According to PBE0, a neutral Cd-on-Zn antisite (site 1 of 5) in Cd3Zn5Se8 [Pmm2] (32-atom cell) has a computed largest energy gap near the Fermi level of 2.540 eV and a computed energy separation between the highest filled and lowest empty states of 2.540 eV.
According to DFT (r2SCAN), the Zr$_2$CoS$_4$ (010) surface [Cm, No. 8] (7.2 Å film) has a magnetization M of 0.14 μB per atom.